Calculated properties

## Ca11AlSb9 (space group Iba2)
r2SCAN+rVV10 results
theoretical bandgap: 1.22 eV

## CoK4P2S8 (space group P-1, No. 2)
r2SCAN+rVV10 results
mean K Bader volume: 21.4 Å3
mean Co Bader volume: 13.9 Å3
mean P Bader volume: 10.5 Å3
mean S Bader volume: 32.0 Å3

## Ti3Co2Ag (space group P4/mmm)
r2SCAN meta-GGA results
average volume per atom: 14.6 Å3/atom

## C15H12N2O3 (space group P21, No. 4)
r2SCAN+rVV10 results
average C Bader charge: 0.33 e
average H Bader charge: 0.07 e
average O Bader charge: -1.13 e
average N Bader charge: -1.21 e